## Ge–Se glass (32 at.% Ge and 68 at.% Se)
r²SCAN results
remark: a learned potential made the glass
static dielectric constant: 8.47

## amorphous Ge14Se48Te38
r²SCAN results
remark: a learned potential made the glass
static dielectric constant: 17.9

## Si-B-Y-O-N glass (cation ratio Si:B:Y = 52:24:24, N/(N+O) = 0.2)
r²SCAN results
remark: a learned potential made the glass
static dielectric constant: 8.29

## amorphous Hf42Nb35La18Si5 oxide
r²SCAN results
remark: a learned potential made the glass
static dielectric constant: 19.9

## Ge–Te–S glass (33 at.% Ge, 41 at.% Te and 26 at.% S)
r²SCAN results
remark: a learned potential made the glass
static dielectric constant: 14.6

## Si0.46Al0.3Ca0.24Ox glass
r²SCAN results
remark: a learned potential made the glass
static dielectric constant: 6.95

## amorphous Si60Al40 oxynitride with 11% N
r²SCAN results
remark: a learned potential made the glass
static dielectric constant: 5.58

## Ta0.55La0.18Nb0.16Hf0.11Ox glass
r²SCAN results
remark: a learned potential made the glass
static dielectric constant: 20.4

## amorphous Si22Te50S28
r²SCAN results
remark: a learned potential made the glass
static dielectric constant: 10.9

## As–Se glass (31 at.% As and 69 at.% Se)
r²SCAN results
remark: a learned potential made the glass
static dielectric constant: 10.6

## SiPOx glass (Si:P = 79:21)
r²SCAN results
remark: a learned potential made the glass
static dielectric constant: 4.18

## amorphous Sb33S39Se28
r²SCAN results
remark: a learned potential made the glass
static dielectric constant: 18.3

## amorphous Si54Ge46 oxide
r²SCAN results
remark: a learned potential made the glass
static dielectric constant: 4.42

## Si-Al-Y-O-N glass (cation ratio Si:Al:Y = 53:34:13, N/(N+O) = 0.4)
r²SCAN results
remark: a learned potential made the glass
static dielectric constant: 9.06

## Pb0.5Te0.5Ox glass
r²SCAN results
remark: a learned potential made the glass
static dielectric constant: 19.8

## amorphous Al50Si50 oxynitride with 9% N
r²SCAN results
remark: a learned potential made the glass
static dielectric constant: 6.63

## amorphous Si56K30Na14 oxide
r²SCAN results
remark: a learned potential made the glass
static dielectric constant: 6.02

## Si-B-O-N glass (cation ratio Si:B = 95:5, N/(N+O) = 0.2)
r²SCAN results
remark: a learned potential made the glass
static dielectric constant: 4.23

## La0.3B0.27Si0.23Al0.2Ox glass
r²SCAN results
remark: a learned potential made the glass
static dielectric constant: 11.5

## amorphous Hf83Ta12La5 oxide
r²SCAN results
remark: a learned potential made the glass
static dielectric constant: 20.0

## Ge–Te–S glass (33 at.% Ge, 49 at.% Te and 18 at.% S)
r²SCAN results
remark: a learned potential made the glass
static dielectric constant: 21.6

## Zn0.56Ge0.3W0.14Ox glass
r²SCAN results
remark: a learned potential made the glass
static dielectric constant: 10.7

## Zn0.5W0.2Si0.18Ge0.12Ox glass
r²SCAN results
remark: a learned potential made the glass
static dielectric constant: 10.0

## Hf-La-O-N glass (cation ratio Hf:La = 62:38, N/(N+O) = 0.5)
r²SCAN results
remark: a learned potential made the glass
static dielectric constant: 25.0